{"formula": "TiTaN2", "sg": "I4_1/amd", "case": "O bound to the N vacancy", "xc": "PBEsol on rescaled r2SCAN geometries", "remark": "not checked against measurements; the real crystal is probably full of vacancies, unlike this ideal one", "log10 of the vacancy concentration per host atom required to trap 50% of the O at 100 °C": -70.7, "log10 of the vacancy concentration per host atom required to trap 50% of the O at 400 °C": -39.5, "log10 of the vacancy concentration per host atom required to trap 50% of the O at 800 °C": -25.1}